Computed values

the aqueous cleavage of the Si-Si bond of SiH₃-SiH₃ (a cluster model of silicon) by water (1 M etchant, no further explicit water, direct path not via an adduct) was studied in PBE0-D3(BJ)/SMD//B3LYP-D4 (remark: this method missed its lab check), where its Gibbs free energy of the TS relative to separated reactants, Si-O formation with Si-Si cleavage and H transfer, at 25 °C equals 174.6 kJ mol⁻¹ and its Gibbs free energy of the product complex relative to the separated reactants at 25 °C equals -38.5 kJ mol⁻¹.

Within ωB97M-V/SMD//B3LYP-D4, the NH₃-mediated oxidation of the Ge-H linkage of cluster Ge(SiH₃)₃-H (SiGe model) by H₂O₂ in H2O (3 extra explicit H2O, preassociated etchant at 1 mol/L, concerted oxidation) (remark: this method missed its lab check; probably too high, as this functional overestimates saddles with a long O-O bond) is found to have a relative Gibbs energy of the TS referenced to separated reactants (Ge-O forms, H-O forms, Ge-H breaks, O-O breaks, H transfers, 25 °C) of 152.2 kJ mol⁻¹.